We ran r2SCAN+SOC on PdAu4In (space group C2/m) and found that its density of states within about 0.4 eV of the Fermi level is 0.312 states/eV per atom.
We ran Stillinger-Weber (force field) on the (010) surface of HgSTe3Zn3 (space group Amm2, #38) (17.0 Å thick film) and found that its surface energy is 0.58 J/m2.
When the (11-20) surface of Rh2Zn4GeSi (space group P-6m2) (10.2 Å film) is calculated with v2-sregTM, the work function is 4.77 eV.
We ran r²SCAN on an arsenic dopant on a sulfur site (site 4 of 6) in S3SeSn2 (space group P3m1, #156) (sublattice concentration 1/18) and found that its net spin moment of the cell is 1 μB and its largest spin moment on one atom is 0.296 μB.